formula, space group, system, theory, remark, result
Rh₈Ni, #139, "(001) face, 5.6 Å thick layer", GGA-PBEsol, -, surface energy γ 2.73 J m-2
tetragonal NiRh₂O₄, -, "N at the O position, 1 of 16 replaced", GGA-PBEsol, -, a 5.953 Å; unit cell dimension c 8.407 Å; ⟨d⟩ from the doped site to its 4 NNs 1.944 Å; ΔV_atom/V_atom -0.252 %
Pt₂SnBi, #187, "(112̄0) face, 6.4 Å thick layer", r²SCAN+SOC, -, calculated VBM–CBM gap 0.00 eV
La₆CO₅, #12, "neutral native O interstitial, 36-atom supercell", r2SCAN meta-GGA, -, electronic density of states near the Fermi level (within about 0.4 eV) 0.321 states/eV per atom
IrGaGe₂, #63, "(001) face, 11.7 Å thick layer", HSE06 hybrid DFT, -, vacuum work function 4.54 eV
K2PtI3Br, Amm2, -, TPSS, doubtful: it includes the strain energy of another functional's geometry, E_form -1.02 eV atom⁻¹
CuAgIn₂Te₄, #6, -, GGA-PBEsol, -, electronic density of states near the Fermi level (within about 0.4 eV) 0.174 states/eV per atom; enthalpy of mixing ΔH_mix from the R3m end members CuInTe₂ and AgInTe₂ 0.263 meV per atom
MnCuGa, #189, "(101̄0) face, 20.1 Å thick layer", PET-OMat-S (machine-learned potential), -, surface energy γ 1.30 J m-2
NbAu2, Cmmm, -, r2SCAN meta-GGA, -, "electronic density of states near the Fermi level (within about 0.4 eV) 0.336 states/eV per atom; Voigt–Reuss–Hill shear modulus 71.04 GPa; E_VRH 190.2 GPa; Poisson's ratio (Voigt–Reuss–Hill average) 0.339; longitudinal wave speed c_L in a polycrystal 4.312 km s⁻¹; speed of sound (shear waves, polycrystal) 2.130 km s⁻¹"
VAlF5, Immm, "(001) surface, 7.6 Å film", GGA-PBEsol, -, valence band maximum below the vacuum level 6.08 eV
LiZnCl3, Cmc21, "sheet, 1 layer", HSE06+D3(BJ), -, valence band maximum below the vacuum level 8.81 eV
KCuH₂, #12, "neutral vacant Cu site, vs. pure elements, 32 atoms/cell", r²SCAN+D3(BJ)-ATM, -, E_f 1.33 eV
Hg₅O₄Br₂, #72, "In at the Hg position (site 1 of 3), 1 of 20 replaced", r²SCAN+D4, -, ΔE_sub -2.59 eV
Ga₆AlAs₅Sb₂, #1, "Te at the Sb position (next to 3 Al and 1 Ga), 1 of 6 replaced", HSE06 hybrid DFT, doubtful: it includes the strain energy of another functional's geometry, ΔE_sub 0.38 eV
Ca₂SnBiO₆, #146, "neutral Bi-on-Ca antisite (site 2 of 2), vs. pure elements, 30 atoms/cell", r2SCAN meta-GGA, -, E_f 3.70 eV
La2BiSbTe2, P-4m2, "W substituting for Bi, 1 in 4", r²SCAN+rVV10, doubtful, ΔE_sub 4.57 eV
wurtzite-stannite Cu₂HgSiS₄, -, "vanadium at the Si position, 1 of 4 replaced", r²SCAN+D3(BJ), doubtful: it includes the strain energy of another functional's geometry, ΔE_sub -0.32 eV
Ir₂CoGe₄, -, "(110) surface slab, ~10 Å thick, indexed on the ordered crystal's axes, outermost Ge replaced by Al", SG4, -, electronic density of states near the Fermi level (within about 0.2 eV) 0.612 states/eV per atom
CrF5, C2/c, "neutral F vacancy (site 3 of 3), 36-atom cell", r²SCAN-L, -, calculated max. energy gap near E_F 1.074 eV; calculated HOMO-LUMO gap 0.046 eV
ScZrCoSi₂, #12, -, MACE-MPA-0 (machine-learned potential), -, wavenumber of the lowest-lying optical phonon at the Brillouin zone centre (negative if imaginary) 110.8 1/cm
Fe3Co2Ni3, P4mm, "(110) surface, 5.2 Å film", HSE06 hybrid DFT, -, electronic density of states near the Fermi level (within about 0.2 eV) 0.197 states/eV per atom; spin polarization around the Fermi energy 5.19 %; highest spin magnetic moment among all atomic sites 3.360 μ_B
Rb₂AsOF₅, #107, -, DFT-LDA, -, E_form -2.54 eV atom⁻¹
NiCr₂S₄, #227, "neutral native Ni interstitial, 28-atom supercell", PBEsol+DMFT, -, largest persistent d-electron local moment in the paramagnet 2.931 μ_B; largest equal-time local magnetic moment of any d shell 3.207 μ_B
CuIn₅, #140, "(100) face, 7.0 Å thick layer", r2SCAN meta-GGA, -, ⟨d_NN⟩ 2.823 Å; film thickness (nucleus to nucleus) 5.360 Å; closest atom–atom distance 2.752 Å